DFT results

crystal, symmetry, case, expt., method, remark, electron effective mass m* [m_0]
C8H26Al2N4, No. 2, -, -, vdW-DF, -, 1.21
CuBaPSe4, No. 82, -, -, hybrid DFT (HSE06), -, 1.50
face-centered cubic Ar, -, -, "electron mass 0.5 m_e (solid, from Wannier series of Xe impurity, impurity exciton spectra)", rVV10, -, 0.53
Si2CN4, No. 41, "+1% strain along the [010] axis, no transverse cell relaxation", -, WC, -, 0.93
C10H10O4Te2, No. 2, -, -, r²SCAN+rVV10, -, 1.35
GaInNa2Se4, No. 82, -, -, DFT (PBEsol), -, 0.20
HfTeSe4, No. 12, -, -, DFT-LDA, -, 0.12
C8H24N6NiO4, No. 2, -, -, rVV10, doubtful, 5.89
Cd3BeMg2Se6, No. 156, -, -, DFT (PBEsol), -, 0.12
Pt2Sn3S7Se3, No. 156, -, -, v2-sregTM, -, 0.54
orthorhombic SnSe, No. 62, -, -, r²SCAN+rVV10, -, 0.22
Cu4Mg2SiGeS6Se2, No. 8, -, -, LAK, -, 0.35
Ba2TlVO6, R-3, -, -, mTASK, -, 0.31
C2H2N4O12, No. 14, under biaxial strain of -2.4% in the (010) plane, -, HSE06+D3(BJ), -, 6.16
C6H6AlIO2, P-1, -, -, HSE06+D3, doubtful, 4.20
NbPbSrNaO6, No. 216, -, -, DFT (PBEsol), -, 0.30
MnLaSbO6, No. 149, under 3 GPa pressure, -, DFT (r2SCAN), -, 1.34
CdZnCaSeO6, No. 146, -, -, LMBJ, -, 0.48
Bi2Sr3S4Te2, No. 166, -, -, rVV10, -, 0.19
γ-TeO2, P212121, "+2% uniaxial strain along [001], other dimensions held", -, SG4, -, 0.60
Pb3SeO6, No. 148, constrained to the Ba3SeO6 lattice, -, WC, doubtful: the gap is so narrow that the bands may be inverted, 0.38
C22H12S2, No. 4, -, -, rVV10, -, 1.61
In4SiS4, No. 9, -, -, DFT (r2SCAN), doubtful, 0.24
YbI2, No. 62, constrained to the EuI2 lattice, -, DFT (r2SCAN), -, 0.52
Ti3Sr2BaO9, No. 164, "+2.4% (0001) biaxial strain, out-of-plane dimension fixed", -, mBJ, -, 0.86
LiPAsN, I212121, -, -, DFT (r2SCAN), -, 0.41
ZnMgSe2, No. 26, -, -, rSCAN, -, 0.17
In2CaI4, No. 12, -, -, DFT-LDA, -, 0.63
AuNCO, No. 148, constrained to the AgNCO lattice, -, rev-vdW-DF2, -, 1.25
Zn2Hf2GeO8, C2/m, -, -, mBJ, -, 0.54
Ba2La2Cu2Se3S3, Pm, +1.5% biaxial strain in the (001) plane, -, DFT (r2SCAN), -, 0.60
InAl5As3P3, P3m1, -2.25% uniaxial strain along [11-20], -, hybrid DFT (HSE06), -, 0.33